- delafossite CuScO2 (R-3m): DFT-PBEsol elastic modulus C33 392.2 GPa, elastic modulus C44 18.58 GPa, polycrystalline Poisson's ratio ν (Hill average) 0.359, longitudinal sound speed in the polycrystalline material 6.729 km/s, transverse elastic wave velocity in the polycrystal 3.152 km/s, Debye temperature (elastic) 453.9 K
- IrAgNi2Al4 (R-3m): DFT-PBEsol elastic modulus C33 282.4 GPa, elastic modulus C44 54.02 GPa, polycrystalline Poisson's ratio ν (Hill average) 0.337, longitudinal sound speed in the polycrystalline material 5.521 km/s, transverse elastic wave velocity in the polycrystal 2.741 km/s, Debye temperature (elastic) 387.4 K